formula; space group; case; functional; result
monoclinic Ti3NiSi4; Pm; 2.5 GPa; DFT (PBEsol); Fermi-level density of states 0.489 states/eV per atom
cubic ordered Sn0.875Ge0.125; P-43m; (110) plane strained biaxially by -0.75%; PET-OMAD-S (machine-learned potential); cell volume per atom 33 A^3/atom
tetragonal TiIrO4; I-4m2; -; revPBE; D(E) averaged from about 0.2 eV below to about 0.2 eV above EF 0.590 states/eV per atom
tetragonal MoCoAl2; P4/mmm; -; r2SCAN meta-GGA; calculated bandgap 0.0 eV